Simulation summary

Pb3S4Sn [Pm, no. 6], Sn_i (q = 0) center, 32-atom cell
functional: r2SCAN+rVV10
calculated largest eigenvalue gap in the neighborhood of the Fermi level: 0.348 eV
calculated energy of the lowest unoccupied state relative to the highest occupied state: 0.000 eV